{"formula": "Zr16N17", "sg": "P-1", "xc": "r2SCAN", "energy of formation [eV/atom]": -1.92}
{"formula": "Cu4Sn3Sb", "sg": "P-6m2", "xc": "r²SCAN+rVV10", "density [g/cm³]": 8.21, "energy above competing phases [meV/atom]": 5, "cohesive energy [eV/atom]": 3.72, "states at Fermi level [per eV per atom]": 0.36}
{"formula": "LiSm4Ni", "sg": "F-43m", "case": "(111)-oriented surface, treated as non-magnetic", "xc": "r2SCAN", "surface energy [J/m2]": 0.88}
{"formula": "Mg4VO5", "sg": "I4/m", "xc": "r²SCAN+U", "energy of formation [eV/atom]": -2.85}
{"formula": "TaO(AsO4)", "sg": "P4/n", "xc": "HSE06", "energy of formation [eV/atom]": -2.10}
{"formula": "LiCo6Ge6", "sg": "P6/mmm", "case": "(10-11)-oriented surface", "xc": "PET-MAD, on structures that it relaxed and DFT didn't", "remark": "on (10−11), O next to Co and Li, H to Co", "barrier to splitting adsorbed H2O by a learned potential, which relaxed the structures [eV]": 0.69, "transition-state energy for splitting H2O by a learned potential, which relaxed the structures [eV]": -0.08, "energy of H2O's fragments side by side by a learned potential, which relaxed the structures [eV]": -1.13}
{"formula": "ScZrBS2", "sg": "P3m1", "case": "(0001)-oriented surface", "xc": "r2SCAN", "surface energy [J/m2]": 0.05}
{"formula": "Li2ZnSe2", "sg": "Pmm2", "case": "(012) surface", "xc": "r²SCAN+rVV10", "remark": "may be polar", "surface energy [J/m2]": 0.53}